First-principles data

Within HSE06+TS (on r2SCAN+D4's structures), Li<sub>2</sub>H<sub>4</sub>TeO<sub>6</sub> (space group #12) (scheme: MBD-FI, parts: layers) (remark: unreliable with an alkali metal) is found to have a HSE06+TS exfoliation energy of 95.2 meV/Å².

Within HSE06+TS (on r2SCAN+D3's structures), Ga<sub>2</sub>TeSe (space group #160) (scheme: MBD-FI, parts: layers) is found to have a HSE06+TS exfoliation energy of 19.4 meV/Å².

TiVSe4 (space group P2/m) (scheme: MBD-FI, parts: layers) was studied in HSE06+TS (on r2SCAN+rVV10's structures), where its HSE06+TS exfoliation energy equals 31.9 meV/Å².

Within HSE06+TS (on r2SCAN+D4's structures), Ti<sub>2</sub>Nb<sub>4</sub>N<sub>3</sub>Cl<sub>5</sub>F (space group #8) (scheme: MBD-FI, parts: layers) is found to have a HSE06+TS exfoliation energy of 30.0 meV/Å².

1T-vanadium disulfide (scheme: MBD-FI, parts: layers) was studied in HSE06+TS (on r2SCAN+rVV10's structures), where its HSE06+TS exfoliation energy equals 35.9 meV/Å².

Within HSE06+TS (on r2SCAN+D4's structures), MoSiN<sub>3</sub>H (space group #160) (scheme: MBD-FI, parts: layers) is found to have a HSE06+TS exfoliation energy of 63.8 meV/Å².